DFT results

a free-standing (011) film of 8 cation layers cut from monoclinic (P21/c) ZrO2, 1×2 cell, bare; r2SCAN+rVV10 (remark: not checked against measurements; the k-mesh can miss a band edge); ionization energy averaged over both surfaces: 6.31 eV; E_ea averaged over the two sides: 2.11 eV; calculated band gap E_g (counting any surface states): 4.19 eV
slab model of the orthorhombic Pca21 Hf0.5Zr0.5O2 (111) surface (free-standing, 5 cation layers), polar axis c, Hf and Zr in alternate planes, with 6 H2O taken up on each face per 45 Å² cell; one-shot HSE06 on r2SCAN+rVV10 orbitals and geometries (remark: not checked against measurements; some molecules are loosely bound and turn easily; sensitive to the arrangement of H; the k-mesh can miss a band edge); ionization potential of the positively poled surface: 5.19 eV; IP (P⁻ surface): 7.95 eV; EA (positive polar face): 0.81 eV; electron affinity (negative polarization face): 3.56 eV; calculated band gap E_g (counting any surface states): 4.38 eV
self-supporting (110)-cut sheet of orthorhombic HfO2 (polar space group Pmn2_1, No. 31) made up of 5 layers of cations, indexed on a 3.4 × 5.1 × 3.8 Å cell, with 1 HF taken up on each face per 47 Å² cell; one-shot HSE06 on r2SCAN+rVV10 orbitals and geometries (remark: not checked against measurements; sensitive to the arrangement of H; the k-mesh can miss a band edge); ionization energy averaged over both surfaces: 8.29 eV; E_ea averaged over the two sides: 2.68 eV; calculated band gap E_g (counting any surface states): 5.61 eV
free-standing rock-salt (Fm-3m) MgO(210) slab with 11 cation layers, bare; r2SCAN+rVV10 (remark: not checked against measurements; the k-mesh can miss a band edge); ionization energy averaged over both surfaces: 5.59 eV; E_ea averaged over the two sides: 1.79 eV; calculated band gap E_g (counting any surface states): 3.81 eV